First-principles data

## Pt on Si's site with added H near the interface of SiO2 on Si0.75Ge0.25(001) strained to Si, in the Si0.75Ge0.25, 3.4 Å away from interface 1
HSE06 results
remark: one site in one model; not checked against measurements
binding energy (positive if bound) relative to interstitial H 8.3 Å into the Si0.75Ge0.25 (Fermi level at the VBM of Si0.75Ge0.25): 1.11 eV
binding energy (positive if bound) relative to interstitial H 8.3 Å into the Si0.75Ge0.25 (Fermi level at mid-gap of Si0.75Ge0.25): 1.81 eV
binding energy (positive if bound) relative to interstitial H 8.3 Å into the Si0.75Ge0.25 (Fermi level at the CBM of Si0.75Ge0.25): 1.47 eV